Simulation summary

amorphous Si<sub>3</sub>N<sub>4</sub>, surface groups: 4.3 NH<sub>2</sub>/nm² + 4.3 NH/nm², reaction N-H* + Hf(NEtMe)4 → N-Hf(NEtMe)3* + HNEtMe (Hf(NEtMe)4 = tetrakis(ethylmethylamido)hafnium) at a full inhibitor layer of butanal (bound by butanal → C4H8O*; 0.9 per nm²), cell footprint 1.16 nm², gas pressure set to 10 Pa by transition-state theory on optB88-vdW//r²SCAN+rVV10 (remark: not checked against measurements; crowded by its periodic images; its edge-sharing tetrahedra may be unusually reactive; one patch of a glass that a learned potential made; the slab has a lower form; with estimated vibrations) => Arrhenius activation energy of the reaction from the adsorbed state at 250 °C 0.60 eV, decadic logarithm of the rate coefficient in s⁻¹ for reaction out of the adsorbed state at 250 °C 5.3
amorphous SiO2 with 4.1 OH per nm², reaction [C4H9O3P]H* + RuO4 → [C4H9O3P]ORuO2(OH)* at a full inhibitor layer of butylphosphonic acid (bound by BuPO3H2 + OH* → PC4H10O3* + H2O; 3.4 per nm²), 1.45 nm² cell by r²SCAN+rVV10 (remark: one patch of a glass that a learned potential made; the slab has a lower form) => transition-state Bader charge of the reacting C atom -0.07 e, transition-state Bader charge of the reacting H atom 0.40 e
amorphous InGaZnO<sub>4</sub> cooled from the melt at 270 K/ps, O atom (bonded to 1 In, 1 Ga and 2 Zn; 3.70 Å from the defect) at an O vacancy holding two H (charge +2; as one H on metal and a hydroxyl; the missing O was bonded to 2 In and 2 Ga; nearest metals Ga at 1.8 Å, In at 2.0 Å, Ga at 2.4 Å, In at 2.6 Å and In at 3.7 Å) by HSE06 on r²SCAN geometries (remark: such values missed their lab check; a learned potential made the glass) => oxygen-17 quadrupolar coupling C_Q 2.82 MHz
clean Mo(110) surface, reaction MoO2Cl2 → MoOCl* + O* + Cl* (in which further bonds part too), A = 1.12 nm² per cell by RPBE//r²SCAN+rVV10 (remark: not checked against measurements; other bonds change too) => adsorbed-product state energy with respect to the isolated reactants -3.52 eV
HF/Si(100)-(2×1) with OH and H on opposite ends of each dimer and every OH on the same side of the row, intact molecule, surface coverage 0.85 nm^-2 by CCSD(T)-corrected RPA+rSE//r²SCAN+rVV10 (remark: not checked against measurements) => E<sub>ads</sub> (negative for stable adsorption) -0.64 eV
gas-phase reaction SnMe3(GeH3) → SnMe3 + GeH3 by a collision-limit estimate on ωB97M(2)//PBE0-D3(BJ) (remark: not checked against measurements) => upper limit of log10 k∞ (k∞ in s⁻¹) at 200 °C -12.2, upper limit of log10 k∞ (k∞ in s⁻¹) at 300 °C -6.9, upper limit of log10 k∞ (k∞ in s⁻¹) at 400 °C -3.2
anatase-structured TiO<sub>2</sub>, (001) film at +3% biaxial strain, space group P41212, the ideal anatase cell's axes a ≤ b, single domain at 0 K and fixed strain by LDA (remark: the same calculation in r2SCAN+rVV10 missed its lab check) => cross-plane relative permittivity ε<sub>r</sub> from the D–E chord between ±1 MV/cm 28.1, P<sub>ind</sub> normal to the film (E = 1 MV/cm) 2.40 μC cm⁻², electrostatic energy density stored at 1 MV/cm along the film normal 1.21 J/cm³
gaseous CH3N(CH3)Si(CH3)2SiH2CH3 by ωB97X-D3(BJ) => electric dipole moment 1.18 D